First-principles data

## Ta2IrAl3 in P63/mmc
r²SCAN results
DOS within ~0.4 eV of E_F: 0.486 states/eV per atom

## Hf3C2Sb in P63/mmc, biaxial ε_∥ = +1.5%, (0001) plane
HSE12s results
DOS within ~0.4 eV of E_F: 0.308 states/eV per atom

## ordered Pd5AuSe0.5S0.5 in I4/mmm, uniaxial [001] strain of +2%, laterally clamped
mTASK results
DOS within ~0.4 eV of E_F: 0.583 states/eV per atom

## HfTi2Si3 in C2/c
r²SCAN results
DOS within ~0.4 eV of E_F: 0.393 states/eV per atom
configurational energy (C2 ordering taken as zero): 0.616 meV per atom

## Ba3LaTa4Ir4 in I4mm, lattice fixed to that of Ba3SrTa4Ir4
PBEsol results
DOS within ~0.4 eV of E_F: 0.939 states/eV per atom

## Zn4InPbSi2As8 in Amm2, uniaxial strain ∥ [010]: +2%
GAM results
DOS within ~0.4 eV of E_F: 0.378 states/eV per atom
strain energy: 1.591 meV per atom
uniaxial stress σ (positive in tension): 1.194 GPa

## NiAu2 in Cmmm, ordered, space group Amm2
r²SCAN results
remark: doubtful
DOS within ~0.4 eV of E_F: 1.185 states/eV per atom

## ordered Hf0.5Zr0.5CoB3 in C2/m
HSE06 results
DOS within ~0.4 eV of E_F: 0.130 states/eV per atom

## MnCo2Bi3S6 in C2/m
AM05 results
DOS within ~0.4 eV of E_F: 0.540 states/eV per atom
spin polarization near the Fermi level: -39.90 %
maximum local spin moment: 2.215 μB

## VSSe in Cm, AFM, alternating (010) planes
rev-vdW-DF2 results
DOS within ~0.4 eV of E_F: 0.755 states/eV per atom
maximum local spin moment: 0.002 μB
energy relative to the ferromagnetically initialized configuration: 10.75 meV per V atom

## Hf4CO in Imma
LDA results
DOS within ~0.4 eV of E_F: 0.604 states/eV per atom

## TiSn2NbTe8 in P3m1
WC results
DOS within ~0.4 eV of E_F: 0.609 states/eV per atom

## triclinic CuWO4, biaxial ε_∥ = -1.2%, (001) plane
r²SCAN results
DOS within ~0.4 eV of E_F: 0.353 states/eV per atom
strain energy: 2.641 meV per atom
⟨σ_∥⟩ (tension positive): -2.889 GPa

## TaCo4Ge6 in I-42m
v2-sregTM results
remark: doubtful: the average over energy may be far from the value at the Fermi level itself, and can even change the other way
DOS within ~0.4 eV of E_F: 0.535 states/eV per atom

## Ti6C3S2 in C2/m, (100) biaxial strain, ε_∥ = +2%, ε_⊥ = 0
r²SCAN results
DOS within ~0.4 eV of E_F: 0.514 states/eV per atom
strain energy: 11.34 meV per atom
⟨σ_∥⟩ (tension positive): 6.580 GPa

## CaCu2O3 in Pmmn
LDA results
DOS within ~0.4 eV of E_F: 0.280 states/eV per atom